Simulation summary

- H⁺ bound to O at the 180° (010) domain wall in orthorhombic Pca2_1 HfO2, with the tetragonal pattern kept and the polar layers in register, charge +1, defect at (0.25, 0.75, 0.25) of the non-polar parent's cell, 3-fold O site, one defect per 53 Å² of wall, wall moving with oxygen staying in its cation tetrahedron: HSE06 on r²SCAN+rVV10 geometries (remark: not checked against measurements) pristine-wall migration barrier for the same area of wall 0.254 eV
- a-SiO2 on monolayer MoS2, Si atom (bonded to 4 O at 1.60 to 1.69 Å; 1.7 Å from the defect's centre; 1.8 Å into the amorphous SiO2 from the interface) at an O dangling bond (backed by one Si) (charge +1; 0.3 Å into the amorphous SiO2 from the interface) in a stack: PBEsol ΔSCF on HSE06+D3(BJ) geometries (remark: atoms' shifts narrowly missed their lab check; one small model of the interface; atoms move off their sites; the frozen core made Si's shifts 12% too large in test molecules) Si 2p core-level shift relative to the same atom in the defect-free structure 1.08 eV, initial-state contribution to the Si 2p core-level shift relative to the same atom without the defect 1.49 eV, final-state contribution to the Si 2p core-level shift relative to the same atom without the defect -0.41 eV
- wurtzite aluminum nitride, Ge_{Al}-Si_{Al} associate, in its lowest form at each charge: HSE06 hybrid DFT (remark: not checked against measurements) min eig(Pij), elastic dipole tensor, q = -2, EF − E_VBM = 0 (positive for expansion) 8.9 eV, middle principal elastic dipole moment at charge -2, Fermi level at VBM (sign convention: positive expands the crystal) 15.7 eV, largest principal value of the elastic dipole tensor in charge state -2 with the Fermi level at the VBM (positive for lattice expansion) 22.1 eV
- PZT 50/50 (R3m, No. 160), P_{i}: DD-RSH-CAM P–O nearest-neighbour bond length for charge +5 1.61 angstrom, P–O nearest-neighbour bond length for charge +3 1.55 angstrom